Simulation summary

Compound  Space group  Case  Functional  Result
C5H10N2Se2  C2/c  -  rVV10  volume 9.8 Å³ per atom
PbMnWO6  P312  on the lattice of BaMnWO6  LAK  largest spin moment on one atom 2.921 μB
V5RuSi2 (vanadium ruthenium silicide)  P-4m2  -  r²SCAN  lattice constant a 4.644 Å; lattice constant c 4.706 Å; density 6.739 g/cm³; mean distance to the nearest neighbour 2.390 Å
SrCaS4  P4/nbm  -  r²SCAN  volume 22.5 Å³ per atom